HSE06 hybrid DFT gives trigonal Li3BiBr3Cl3 (P31m) a computed Eg (direct) of 4.54 eV.

r2SCAN meta-GGA predicts that RaGaBO4 (I-4) has a computed Eg (direct) of 4.19 eV.

HSE06 hybrid DFT gives tetragonal barium tin tetrafluoride (P4/nmm) a computed Eg (direct) of 4.57 eV.

HSE06 hybrid DFT predicts that monoclinic ZnBe2S3 (Cc) has a computed Eg (direct) of 4.36 eV.

HSE06+D3 gives weissbergite (thallium antimony disulfide) (P-1) a computed Eg (direct) of 1.71 eV, a theoretical density of 6.38 g/cm³ and an energy above the lowest-energy combination of other phases of -23 meV atom⁻¹. In the lab, it shows a smallest direct gap of 1.69 eV (300 K, reflectivity) and a density of 5.79 g/cm³ (weissbergite).

HSE06 hybrid DFT gives Li4(CN2)S (P4/mmm) a computed Eg (direct) of 4.39 eV.

HSE06 hybrid DFT predicts that orthorhombic Rb2BaBeI6 (Cmc2_1) has a computed Eg (direct) of 4.71 eV.

HSE06 hybrid DFT gives monoclinic NbS2Cl2 (C2/m) a computed Eg (direct) of 2.41 eV.

r2SCAN+rVV10 predicts that monoclinic TlNbTeO5 (Cc) has a computed Eg (direct) of 3.60 eV.

HSE06+D3 gives CdI2-type hafnium(IV) sulfide a computed Eg (direct) of 2.67 eV and a theoretical density of 6.31 g/cm³. Measurements on it find a density of 6.03 g/cm³.

HSE06 hybrid DFT gives MgGeSiO5 (C2/c) a computed Eg (direct) of 6.03 eV and a theoretical density of 4.01 g/cm³.

HSE06 hybrid DFT predicts that SrSn2As2 (P-3m1) has a computed Eg (direct) of 0.27 eV.

HSE06 hybrid DFT gives orthorhombic lithium metagallate (Pna2_1) a computed Eg (direct) of 5.09 eV, a theoretical density of 4.18 g/cm³ and an energy above the lowest-energy combination of other phases of -100 meV atom⁻¹. Measurements on it find a band gap of 5.2 eV and a density of 4.175 g/cm³ (orthorhombic).

HSE06 hybrid DFT predicts that rhombohedral scandium(III) iodide (R-3) has a computed Eg (direct) of 3.25 eV.

optB86b-vdW predicts that rhombohedral InAlO3 (R3m) has a computed Eg (direct) of 2.43 eV.

HSE06 hybrid DFT gives monoclinic K5ThP3 (C2/m) a computed Eg (direct) of 1.85 eV.

HSE06 hybrid DFT gives orthorhombic CsGaOI2 (Pbcm) a computed Eg (direct) of 3.90 eV.

HSE06 hybrid DFT predicts that tetragonal lithium tetrathioantimonate (I-42m) has a computed Eg (direct) of 3.44 eV, a theoretical density of 2.58 g/cm³ and an energy above the lowest-energy combination of other phases of 5 meV atom⁻¹.

HSE06 hybrid DFT gives cubic red copper oxide (Pn-3m) a computed Eg (direct) of 2.03 eV. In experiments on Cu2O (Pn-3m), the band gap is 2.17 eV (0 K, direct).

HSE06 hybrid DFT gives rhombohedral KNbWO6 (R3m) a computed Eg (direct) of 3.40 eV and a computed electronic band gap Eg with SOC included of 3.32 eV.

HSE06 hybrid DFT predicts that orthorhombic disodium ditungstate (Cmce) has a computed Eg (direct) of 5.46 eV.

HSE06 hybrid DFT predicts that monoclinic yttrium dititanate (P2_1) has a computed Eg (direct) of 4.74 eV.

r2SCAN+rVV10 gives monoclinic ZnAl2SiP4 (Pc) a computed Eg (direct) of 1.80 eV.

HSE06 hybrid DFT predicts that triclinic Mn3NbO6 (P1) has a computed Eg (direct) of 1.77 eV.

HSE06 hybrid DFT predicts that monoclinic lithium tetrahydrogallate (P2/c) has a computed Eg (direct) of 5.37 eV.

HSE06 hybrid DFT predicts that orthorhombic KDyTi2O6 (Pmc2_1) (remark: 4f levels left out) has a computed Eg (direct) of 4.31 eV.

HSE06 hybrid DFT predicts that triclinic CsGaSI2 (P-1) has a computed Eg (direct) of 4.01 eV.

HSE06 hybrid DFT gives orthorhombic KTlWO4 (P2_12_12_1) a computed Eg (direct) of 5.26 eV and a computed electronic band gap Eg with SOC included of 4.79 eV.

HSE06 hybrid DFT gives Cs2BrCl5 (P21/m) a computed Eg (direct) of 3.81 eV.

r2SCAN meta-GGA predicts that WO3 (Ima2) has a computed Eg (direct) of 1.08 eV. As measured, WO3 (P21/c) has a smallest direct gap of 3.5 eV (direct optical gap, photoelectrochemical).

HSE06 hybrid DFT gives orthorhombic monochlorogermane (Cmc2_1) a computed Eg (direct) of 6.16 eV.

HSE06 hybrid DFT gives PbLuCuS3 (Cmcm) a computed Eg (direct) of 2.62 eV, a theoretical density of 7.09 g/cm³ and an energy above the lowest-energy combination of other phases of -3 meV atom⁻¹. Measurements on PbLuCuS3 (phase not stated) find a density of 7.124 g/cm³ (orthorhombic, calculated from X-ray cell).